With a mean-field microkinetic model on rev-vdW-DF2 (worse than guessing on published processes), we obtain for thermal ALD of Ru on Ru(10-11) from Ru(EtCp)2, then NH3 (doses: 10 Pa for 2 s then 100 Pa for 10 s, with 5 s purges) (remark: this model missed its lab check; the model has no sink for the precursor's carbon, so any that stays limits growth; self-limited growth) a net Ru growth per cycle (400 °C) of 0.22 atoms/nm².